Computed values

InGaZnO₄ quenched into the amorphous state at 270 K ps⁻¹, Zn atom (with a share of the trapped electrons; neighbours O at 1.95, 1.97 and 2.01 Å; nearest metal Ga at 2.56 Å; 1.66 Å from the defect) at an O vacancy (charge 0; the missing O was bonded to 1 In, 1 Ga and 2 Zn; nearest metals Zn at 1.7 Å, Zn at 1.7 Å, Ga at 1.7 Å, In at 2.4 Å and In at 3.4 Å) by LAK on r2SCAN geometries (remark: such values missed their lab check; a learned potential made the glass; includes a lasting rearrangement of the glass) → quadrupole coupling C_Q of ⁶⁷Zn -9.3 MHz, field-gradient asymmetry η 0.58